Q: What does LDA give for TlSnGaF6 (space group P3)?
A: The orientationally averaged effective hole mass (harmonic average) is 1.937 mₑ.

Task: estimate the r2SCAN result for Ag2CdGeSe2Te2 (space group C2) (-0.5% uniaxial strain along [010]) (remark: without LO-TO splitting).
Answer: highest-frequency Γ mode without LO–TO splitting 254 cm⁻¹

Q: What does PET-OMat-S (machine-learned potential) give for chalcopyrite silver aluminum diselenide (+2% uniaxial strain along [001], other dimensions held)?
A: The lowest zone-center optical phonon frequency (negative if imaginary) is 29.16 cm⁻¹.

Task: estimate the BEEF-vdW result for Sc3S4 (space group I4/mmm) (+0.8% biaxial strain in the (100) plane).
Answer: calculated VBM–CBM gap 0.00 eV

Q: What does r2SCAN+D3(BJ) give for MgTl2Se4 (space group R-3m) (remark: doubtful: the gap is so narrow that the bands may be inverted)?
A: The average electron effective mass is 0.06 mₑ.

Q: What does r2SCAN give for Li2ScMnSe4 (space group P2/m)?
A: The magnetization M is 0.50 Bohr magnetons per atom.

Q: What does PET-OMat-S (machine-learned potential) give for TiRh2Ge2 (space group I4/mmm) (+2% biaxial strain in the (001) plane)?
A: The lowest zone-center optical phonon frequency (negative if imaginary) is 23.76 cm⁻¹.

Q: What does LDA give for molybdenum triselenide (space group Imma) (remark: without LO-TO splitting)?
A: The highest-frequency Γ mode without LO–TO splitting is 287 cm⁻¹.

Task: estimate the WC result for MgNi2Cu3 (space group P6/mmm).
Answer: density of states within about 0.2 eV of the Fermi energy 0.530 states/eV per atom

Q: What does r2SCAN+rVV10 give for Ir3Te8 (space group R-3) (remark: doubtful: it includes the strain energy of another functional's geometry)?
A: The heat of formation is -0.31 eV/atom.

Task: estimate the PBE0-1/3 result for sulfur(IV) oxide (space group Aea2).
Answer: calculated VBM–CBM gap 6.11 eV

Task: estimate the PBEsol result for NaBaSF (space group P4/nmm) (remark: without LO-TO splitting).
Answer: highest-frequency Γ mode without LO–TO splitting 318 cm⁻¹